Computed values

We ran DFT-PBEsol on BaSi6N8O in Imm2 (at 9 GPa) and found that its static dielectric constant κ is 12.9.
We ran DFT (r2SCAN) on CsIrTe2 in R-3m, No. 166 and found that its static dielectric constant κ is 13.2.
We ran DFT (r2SCAN) on YAuSO in Cm, No. 8 and found that its static dielectric constant κ is 10.4.
When CsRbAuI in F-43m, No. 216 is calculated with DFT-PBEsol, the static dielectric constant κ is 8.8.
When sodium indate in I-42d, No. 122 is calculated with DFT-PBEsol (remark: doubtful: it relaxed to a cell whose proportions differ from the given one's by over 8%), the static dielectric constant κ is 7.6.
We ran DFT (r2SCAN) on Fr2CdTe2 in Ibam, No. 72 and found that its static dielectric constant κ is 8.4.
We ran DFT-PBEsol on monoclinic Cu2SiS3 in Cc (+3.6% uniaxial strain along [001], other dimensions held) (remark: doubtful) and found that its static dielectric constant κ is 12.1.
When CaBi2SnO6 in R3 (+1% uniaxial strain along [11-20], other dimensions held) is calculated with DFT-PBEsol, the static dielectric constant κ is 36.6.
We ran DFT-PBEsol on wurtzite BP in P63mc and found that its static dielectric constant κ is 9.4. Experiment gives BP (cubic, F-43m) a static permittivity of 11 (298 K).
We ran DFT (r2SCAN) on Li2TiN2 in P-3m1 and found that its static dielectric constant κ is 156.3.
When YAl2GaN4 in Pmm2 is calculated with DFT-PBEsol, the static dielectric constant κ is 11.1.
We ran DFT (r2SCAN) on MgZn4SSe4 in R3m and found that its static dielectric constant κ is 8.8.